DFT results

cubic pyrochlore calcium pyrotantalate, +1.6% uniaxial strain along [111] by LAK -> calculated direct gap Eg,dir 2.925 eV
Rb4KNaAs2 in P-6m2, on the lattice of Rb4KNaSb2 by HSE06 hybrid DFT -> calculated direct gap Eg,dir 0.294 eV
Cs3Nb2S11 in C2/c by AM05 -> calculated direct gap Eg,dir 1.525 eV
Cu4I3Cl in P-43m, No. 215 by GGA-PBEsol -> calculated direct gap Eg,dir 0.897 eV